Calculated properties

Within r²SCAN+rVV10, Sc2Ni3ZnSb3 (scandium nickel zinc antimonide) (Imm2) is found to have a bulk modulus of 114 GPa.
The (021) surface of LuGe2 (Cmcm) was studied in DFT (r2SCAN), where its surface energy equals 1.1 J/m².
Within hybrid DFT (HSE06), Li2Cs2SeS (C2/m) is found to have a volume of 34 Å³ per atom.
The (010) surface plane of Sr10As2Se7 (Pnnm) was studied in DFT (r2SCAN) (remark: may be polar), where its surface energy equals 0.7 J/m².
VPt8 (I4/mmm) was studied in DFT (r2SCAN), where its net moment equals 0.0 μB per atom.
LiY7Ir16O48 (P31m) was studied in DFT (r2SCAN) (remark: the magnetic order is undecided), where its largest atomic moment equals 0.69 μB, its magnetisation equals 0.03 T and its lead of parallel spins over the best other order equals -7 meV per magnetic atom.
Within r²SCAN+rVV10, the (131) surface plane of intermetallic LaPtCd2 (Cmcm) is found to have a surface energy of 1.2 J/m².
MgLaSrSbO6 (P21) was studied in r²SCAN+U, scaled to measurement, where its energy of Mn²⁺'s emission from r2SCAN+U equals 1.89 eV.